Simulation summary

Formula, Symmetry, Case, Theory, Remark, Result
Al2PAs, R3m, "+3% uniaxial strain along [0001], other dimensions held", PET-MAD-S 1.6+D3(BJ) (machine-learned potential), -, elastic strain energy 8.862 meV/atom; uniaxial tensile stress (negative in compression) 4.332 GPa
ZnMgO2, Pmc2_1, +2% [100] uniaxial strain, PET-MAD-S 1.6 (machine-learned potential), -, elastic strain energy 1.773 meV/atom; uniaxial tensile stress (negative in compression) 2.389 GPa
Ta2ScYO8, P2, +0.75% [100] uniaxial strain, DFT-LDA, -, elastic strain energy 0.382 meV/atom; uniaxial tensile stress (negative in compression) 1.323 GPa
GaAl, R-3m, -1.5% biaxial strain in the (10-10) plane, GGA-PBE, doubtful, elastic strain energy 0.909 meV/atom
Ti3HfO8, Cm, (100) in-plane biaxial strain of -1.5%, GFN1-xTB (tight binding), -, elastic strain energy 2.768 meV/atom; avg. in-plane stress (+ = tension) -2.651 GPa
TiC, P6_3/mmc, (10-10) in-plane biaxial strain of +2%, GFN1-xTB (tight binding), -, elastic strain energy 4.957 meV/atom; avg. in-plane stress (+ = tension) 3.353 GPa
Ge2Si3, R3m, "ε_biax = +3% in the (0001) plane, all other strains zero", PET-OMat-S (machine-learned potential), -, elastic strain energy 21.95 meV/atom; avg. in-plane stress (+ = tension) 5.041 GPa
In4TeS3, -, "two-dimensional crystal, biaxial strain ε∥ = +3%", GGA-PBE, -, elastic strain energy 9.657 meV/atom; average in-plane stress (tensile positive) 0.879 N/m
Si3Ge2Sn, P3m1, "ε_biax = +3.6% in the (0001) plane, all other strains zero", GGA-PBEsol, -, elastic strain energy 30.30 meV/atom; avg. in-plane stress (+ = tension) 5.389 GPa
NbTaCN, P4/mmm, "[001] axis strained by +4.5%, remaining dimensions unchanged", PET-OMAD-S (machine-learned potential), -, elastic strain energy 33.88 meV/atom; uniaxial tensile stress (negative in compression) 20.32 GPa
NaLiNb2O6, R3, +2.25% shear strain between [0001] and [1-100], MACE-MPA-0 (machine-learned potential), -, elastic strain energy 0.576 meV/atom; shearing stress (τ) 0.687 GPa
CuNa2F4, P2_1/c, "[010] axis strained by +3%, remaining dimensions unchanged", SevenNet-l3i5 (machine-learned potential), -, elastic strain energy 2.234 meV/atom; uniaxial tensile stress (negative in compression) 1.833 GPa
BiSnCuAu, P2/m, -0.8% [010] uniaxial strain, MACE-MPA-0 (machine-learned potential), -, elastic strain energy 0.196 meV/atom; uniaxial tensile stress (negative in compression) -0.341 GPa
Sb4Se3Te3, Pm, -1% [100] uniaxial strain, PBE+D3(BJ), -, elastic strain energy 0.344 meV/atom; uniaxial tensile stress (negative in compression) -0.366 GPa
TiSi2C3, P3m1, "+3% uniaxial strain along [0001], other dimensions held", PET-OMat-S (machine-learned potential), -, elastic strain energy 11.96 meV/atom; uniaxial tensile stress (negative in compression) 11.06 GPa
SnSeS, P1, (001) in-plane biaxial strain of +0.5%, PET-OMat-S+D3(BJ) (machine-learned potential), -, elastic strain energy 0.473 meV/atom; avg. in-plane stress (+ = tension) 0.599 GPa
TiZr2HfO8, I-4, (001) in-plane biaxial strain of +1%, MACE-MPA-0+D3(BJ) (machine-learned potential), -, elastic strain energy 3.409 meV/atom; avg. in-plane stress (+ = tension) 4.838 GPa
W2N, P-31m, (0001) in-plane biaxial strain of -1%, GGA-PBE, -, elastic strain energy 2.362 meV/atom; avg. in-plane stress (+ = tension) -2.832 GPa
PtSSe, C2/m, -1.5% [001] uniaxial strain, PBE+D3(BJ), -, elastic strain energy 1.863 meV/atom; uniaxial tensile stress (negative in compression) -2.134 GPa
WMo3Se8, Imm2, (010) in-plane biaxial strain of +1.2%, PET-OMat-S+D3(BJ) (machine-learned potential), -, elastic strain energy 3.698 meV/atom; avg. in-plane stress (+ = tension) 2.447 GPa
1T-HfS2, P-3m1, (0001) in-plane biaxial strain of +1%, PET-OMat-S+D3(BJ) (machine-learned potential), -, elastic strain energy 2.184 meV/atom; avg. in-plane stress (+ = tension) 1.629 GPa
PdPbO2, Imma, -0.75% [001] uniaxial strain, GGA-PBE, -, elastic strain energy 0.141 meV/atom; uniaxial tensile stress (negative in compression) -0.300 GPa
Hf3TiSe8, -, "sheet, +1% uniaxial strain in its plane, at right angles to a shortest lattice vector", PET-OMat-S (machine-learned potential), -, elastic strain energy 0.814 meV/atom; uniaxial stress (tension positive) 0.628 N/m
NbTi2HfN4, P4mm, (100) in-plane biaxial strain of +0.75%, PET-MAD-S 1.6 (machine-learned potential), -, elastic strain energy 1.524 meV/atom; avg. in-plane stress (+ = tension) 3.024 GPa